Computed values

Compound  Symmetry  Case  Functional  Result
tetragonal barium tantalum oxide (BaTa₄O₆)  P4/mmm, No. 123  spin-orbit: if heavy  the Boltzmann equation for a metal (r²SCAN, scaled by Ziman's formula, with PBEsol's spin-orbit correction)  ρph(77 K) from Ziman's formula (r2SCAN, with any SOC correction) 2.89 uOhm cm
hexagonal Sn₃Si₄As₃P₄  P6̄, No. 174  -  rev-vdW-DF2  cell volume per atom 25 Å^3/atom
tetragonal ordered VGe₀.₅Si₁.₅  P4mm, No. 99  -  r2SCAN  formation energy -0.3 eV atom⁻¹
ZrSn2O6  P42/mnm  -  DD-RSH-CAM with spin-orbit coupling  calculated DD-RSH-CAM minimum direct gap minus fundamental gap 0.00 eV
cubic Mg₂Ni₂₀GeB₆  Fm3̄m, No. 225  -  r2SCAN  net magnetization 0.0 μ_B/atom
orthorhombic Sn₄GeSbI  F222, No. 22  -  HSE06  calculated direct gap Eg^dir 0.79 eV
trigonal Bi₄As₂S₃  P3̄m1, No. 164  -  HSE06+D3  net magnetization 0.0 μ_B/atom
orthorhombic Zn₂InNS₂  Imm2, No. 44  -  r²SCAN+rVV10  formation energy -0.7 eV atom⁻¹